The (001) surface of Ti2NbSn [Cmcm] (7.1 Å film) was studied in PBEsol, where its density of electronic states g(E) within roughly 0.2 eV on either side of the Fermi level equals 1.209 states/eV per atom.
VPd(110) [P4/mmm] (d_slab = 7.5 Å) was studied in PBEsol, where its specific surface energy equals 2.56 J/m^2.
A 2D form of HfTaSe2Te2 [Cm] (2-layer) was studied in r2SCAN+D3(BJ), where its density of electronic states g(E) within roughly 0.2 eV on either side of the Fermi level equals 0.454 states/eV per atom.
Sc5GeSe2S3 [C2/m] was studied in HSE12s, where its density of electronic states g(E) within roughly 0.4 eV on either side of the Fermi level equals 0.189 states/eV per atom and its mixing energy relative to Sc5GeSe5 and Sc5GeS5 in the C2/m structure equals 13.19 meV/atom.
A neutral Al-site vacancy (site 1 of 3) in Y2AgAl8 [P4/mmm] (33-site supercell) was studied in r2SCAN, where its average outward displacement of the defect's nearest neighbors equals 0.001 Å and its maximum host-atom displacement equals 0.095 Å.
A neutral In-site vacancy in Ti9ZnIn2 [P4/mmm] (24-site supercell) was studied in SOGGA, where its density of electronic states g(E) within roughly 0.4 eV on either side of the Fermi level equals 1.444 states/eV per atom.
Within r2SCAN, ordered TiTa0.5Nb1.5(100) [P-1] (d_slab = 10.4 Å) is found to have an electron work function of 3.93 eV.
VCr3 [Cmcm] was studied in LDA (remark: doubtful: it includes the strain energy of another functional's geometry), where its E_form equals -0.06 eV/atom.
Within PBEsol, SrAu2SnS4(010) [I222] (d_slab = 15.2 Å) is found to have a specific surface energy of 0.33 J/m^2.
Within BEEF-vdW, a substitutional Cs impurity at the Ba site (9-fold site) in Ba3MnSb2O6 [P-3] (1 of 9 replaced) is found to have a density of electronic states g(E) within roughly 0.4 eV on either side of the Fermi level of 0.214 states/eV per atom, a spin polarization ratio near the Fermi energy of 5.36 %, a net spin magnetisation per cell of 12.71 Bohr magnetons and a largest local spin magnetic moment μ_spin of 4.342 Bohr magnetons.
A (010) slab of iron diantimonide (FeSb2) [Pnnm] (d_slab = 16.1 Å) was studied in r2SCAN (remark: doubtful), where its electron work function equals 4.78 eV.
La2Pd2SiGe3 [Amm2] was studied in rev-vdW-DF2 (remark: doubtful: it includes the strain energy of another functional's geometry), where its mixing energy relative to LaPdGe2 and LaPdSi2 in the Cmcm structure equals 15.92 meV/atom.
Within r2SCAN+SOC, a neutral La antisite on the Rh site in La2Rh3Ge [R-3m] (24-atom cell, chemical potentials of the pure elements) (remark: doubtful: it includes the strain energy of another functional's geometry) is found to have a ΔEf of 3.07 eV.
The (11-20) surface of CdAlAsSe [R3m] (8.2 Å film) was studied in LAK, where its calculated E_gap equals 2.24 eV.
Cd11InHg4Zn8S24 [P3m1] was studied in HSE06 (remark: doubtful), where its largest local spin magnetic moment μ_spin equals 0.000 Bohr magnetons.
MgGaAlSe2S2 [C2] was studied in LDA, where its average volume per atom equals 22.5 Å³/atom.